hexagonal La2O3 (space group P-3m1), Si on La's site, net spin 1 μB at charge 0 and 0 μB at charge -1, in a metastable form at charge -1 by HISS (remark: one charge is never the lowest (negative U); depends on the cell's size; from an extrapolated curve; such barriers missed their lab check, and real ones can be far lower) → classical electron capture barrier at charge 0 from the configuration coordinate diagram 0.04 eV, electron capture barrier from Marcus theory (initial charge state 0) 0.05 eV
aluminum nitride AlN, O substitutional on N complexed with the H interstitial (O_N–Hᵢ), spin magnetic moments of 0 and 1 μB in charge states +2 and +1, respectively, metastable in charge state +2 by r²SCAN (remark: one charge is never the lowest (negative U); the pair isn't bound at some charges; the carrier changes its orbital on the way; one vibration describes it poorly; from an extrapolated curve; such barriers missed their lab check, and real ones can be far lower) → classical electron capture barrier at charge +2 from the configuration coordinate diagram 0.05 eV, electron capture barrier from Marcus theory (initial charge state +2) 0.05 eV, Marcus barrier height for hole trapping at the defect with charge +1 0.01 eV
monoclinic HfO₂ (space group P2₁/c, #14), H interstitial complexed with an O self-interstitial (Hᵢ–Oᵢ), spin magnetic moments of 0 and 1 μB in charge states +1 and 0, respectively, metastable in charge state 0 by DD-r²SCAN (remark: a lower electronic state was found; one charge is never the lowest (negative U); the host also self-traps holes; such barriers missed their lab check, and real ones can be far lower) → Eb,p (classical, CC diagram, q = 0 before capture) 0.00 eV
monoclinic O₂Zr (space group P2₁/c, #14), C substitutional on O (CO), O site, CN = 3 (Zr), d_avg = 2.09 Å, M = 2 μB (q = +2), 1 μB (q = +1), metastable at q = +1 by HSE06 (remark: one charge is never the lowest (negative U); the spin is unsure; the host also self-traps holes; such barriers missed their lab check, and real ones can be far lower) → Eb,p (classical, CC diagram, q = +1 before capture) 0.95 eV, Marcus barrier height for hole trapping at the defect with charge +1 0.94 eV
hafnium zirconium oxide HfZrO₄ (space group Pc, #7), O self-interstitial (Oᵢ), total magnetization (μB): 1 for q = +1, 0 for q = 0 by DD-r²SCAN (remark: one charge is never the lowest (negative U); the carrier changes its orbital on the way; the host also self-traps holes; from an extrapolated curve; such barriers missed their lab check, and real ones can be far lower) → Eb,p (classical, CC diagram, q = 0 before capture) 0.00 eV
alpha-Al₂O₃ (space group R3̄c, #167), Mo interstitial (Moᵢ), total magnetization (μB): 1 for q = +1, 0 for q = 0 by HISS (remark: such barriers missed their lab check, and real ones can be far lower) → classical electron capture barrier at charge +1 from the configuration coordinate diagram 0.48 eV, electron capture barrier from Marcus theory (initial charge state +1) 0.46 eV
zinc-blende SiGe (space group F-43m), P on Ge's site next to a vacancy of Ge, an ordered alloy, net spin 1 μB at charge 0 and 0 μB at charge -1 by HISS (remark: the same atoms are lower as another defect; it has rearranged away from the named sites; a lower electronic state was found; the carrier changes its orbital on the way; one vibration describes it poorly; from an extrapolated curve; such barriers missed their lab check, and real ones can be far lower) → Eb,p (classical, CC diagram, q = -1 before capture) 0.33 eV
Si, substitutional Cd atom (CdSi), total magnetization (μB): 2 for q = 0, 1 for q = -1 by HISS (remark: the spin is unsure; from an extrapolated curve; such barriers missed their lab check, and real ones can be far lower) → classical electron capture barrier at charge 0 from the configuration coordinate diagram 0.47 eV, Eb,p (classical, CC diagram, q = -1 before capture) 0.50 eV